crystal, symmetry, case, theory, remark, ΔE relative to the P-3m1 ordered structure (50% unlike pairs) [meV atom⁻¹]
FeMo2, P-3m1, "42% unlike-species pairs, P-3m1 ordering", LDA, doubtful: it includes the strain energy of another functional's geometry, -15.62